Ziman's formula (on r2SCAN's electron-phonon coupling, with PBEsol's spin-orbit correction) predicts that Hf3Re2Au (No. 123) has a (1/ρ)(dρ/dT) of the phonon-limited resistivity at 300 K in r2SCAN with any SOC correction of 0.346 % per K.
r2SCAN+DMFT at 600 K gives Sr5Ti5O13 (No. 2) a resistivity change with the assumed scattering rate scaled by 0.1 of 57 %.
PBEsol, with the gap widened to HSE06's gives KNdO2 (No. 166) (remark: 4f levels left out) an ion-clamped dielectric constant (Eg increased to the HSE06 value) of 3.4 and a static dielectric constant ε0 with a scissor correction to the HSE06 gap of 19.8.
DFT-HSE06 gives Sr3Sc4O9 (No. 146) (temperature: 300) a maximum directional lattice thermal conductivity κ_lat at T = 300 K (BTE with HSE06 force constants) of 2.78 W/m-K, an isotopically pure mean κL at 300 K (HSE06, BTE) of 2.40 W/m-K, a four-phonon scattering rate normalized to the total rate for heat-carrying phonons at 300 K (BTE at the HSE06 level) of 10.6 %, a phonon MFP at 50% of cumulative κL at 300 K from the HSE06 Boltzmann transport equation of 17.8 nm, a BTE-calculated a-axis lattice thermal conductivity κL at T = 300 K at the HSE06 level of 2.21 W/m-K and a lattice contribution to the thermal conductivity along b at 300 K (Boltzmann transport, HSE06 hybrid functional) of 2.21 W/m-K.
r2SCAN+rVV10 gives Gd2SnI2 (No. 166) an exfoliation energy per unit area of 13.3 meV Å⁻² and an exfoliation energy excluding the vdW contribution of 1.9 meV Å⁻².
HSE06, on the structure from r2SCAN+U gives Na4Cu3FeO8 (No. 166) a high-frequency dielectric constant ε∞ of 6.50.
r2SCAN+rVV10 gives ZnTaO3 (P-1) a net spin moment of 0.00 Bohr magnetons per atom.
DFT-r2SCAN gives Sc2OsIr (No. 225) an E_f of -0.77 eV atom⁻¹.
DFT-r2SCAN gives Th2Sb3Se (P4mm) a cell volume per atom of 28.5 Å³/atom.
DFT-r2SCAN predicts that La3BiO2 (No. 139) has a ρ_calc of 7.60 g/cm³, a signed distance to the hull of all other phases (positive above) of 96 meV per atom, a cohesive energy (E_coh) of 5.71 eV atom⁻¹ and a density of states at the Fermi level of 0.63 per eV per atom.
PBE0 predicts that monoclinic Li2ZrO3 (C2/c) has a net spin moment of 0.00 Bohr magnetons per atom.
DFT-HSE06 predicts that PbAu3O6 (No. 12) has a calculated energy gap of 0.81 eV.
DFT-r2SCAN gives Y3Pd6Zn2 (No. 229) a median-to-maximum ratio of the plasma frequencies along the three principal axes of 1, a solar absorptivity of a planar surface of 43 %, a visible light transmission (VLT) at 200 nm film thickness of 0.00 %, a −ε1/ε2 at 555 nm of 0.08, a reflectance at 555 nm of 54 % and a polarised reflectance contrast ΔR at 555 nm of 0 points.
DFT-r2SCAN predicts that VMnCo4Si2 (No. 166) has a cell volume per atom of 11.1 Å³/atom.
DFT-r2SCAN predicts that ordered ZnGe0.5Si0.5N2 (No. 4) has a ρ_calc of 5.53 g/cm³, a signed distance to the hull of all other phases (positive above) of 6 meV per atom and a cohesive energy (E_coh) of 4.48 eV atom⁻¹.
DFT-r2SCAN gives ZrNiSb (No. 62) a cell volume per atom of 17.8 Å³/atom.
r2SCAN+rVV10 predicts that a CsLaTe2(10-14) slab (No. 166) has a surface energy γ of 0.35 J m-2.
TASK predicts that perovskite CaZrS3 (Pnma) has a calculated TASK band gap indirectness (E_dir − Eg) of 0.00 eV.
DFT-r2SCAN gives Ba2Y2Zn8O13 (No. 1) a cell volume per atom of 14.2 Å³/atom.
r2SCANh gives GaAsO4 (No. 65) a net spin moment of 0.00 Bohr magnetons per atom.
DFT-r2SCAN predicts that monoclinic Cu2SiS3 (No. 9) has a bulk modulus K of 89 GPa.
r2SCAN, for the best-conducting or the mean polarisation predicts that LuFe2Al10 (No. 63) (remark: above a zero of ε1 at 0.30 eV that is too damped to count) has a lowest plasmon energy (best-conducting or mean polarization) of 17.12 eV.
r2SCAN+U gives Na2Cu5Si4O14 (P-1) a calculated energy gap of 2.38 eV.
DFT-r2SCAN gives a CaAg2Zn3(11-20) slab (No. 191) a vacuum work function of 3.83 eV.
Boltzmann equation in r2SCAN+rVV10 predicts that BiGaO3 (No. 54) has a proportion of κL due to wave-like phonon tunnelling at 300 K (Boltzmann equation, r2SCAN) of 15.90 %, a lattice thermal conductivity anisotropy κ_max/κ_min at 300 K (dispersion-corrected r2SCAN) of 1.96, a vdW-corrected r2SCAN phonon thermal conductivity κph in the direction of poorest heat conduction at 300 K of 1.91 W/m-K, an average frequency-normalised phonon broadening at 300 K from r2SCAN including dispersion interactions of 2.9 % and an orientation-averaged phonon thermal conductivity at 300 K from r²SCAN Boltzmann transport calculations of 2.97 W/m-K.
DFT-HSE06 gives ilmenite-type MnGeO3 (No. 148) a calculated energy gap of 3.55 eV.
r2SCAN+rVV10 predicts that an In3AsP2(101) slab (No. 9) has a surface energy γ of 0.79 J m-2.
DFT-r2SCAN gives CsNa2Be6(BO3)5 (No. 5) a bulk modulus K of 109 GPa.
r2SCAN+rVV10 predicts that a RhPd3Sb8(110) slab (No. 10) has a surface energy γ of 0.82 J m-2.
r2SCAN+rVV10, harmonic predicts that Ag4HgGe2S7 (No. 9) has a square root of the one-axis MSD of silver atoms at 298 K from vdW-corrected r²SCAN of 0.2034 Å.
r2SCAN+rVV10 predicts that Cs2HgSbBr6 (Fm-3m) has a calculated energy gap of 0.00 eV.
r2SCAN+rVV10, from the Fermi surface gives BaCo2P2 (No. 139) an average plasma frequency of 4.25 eV.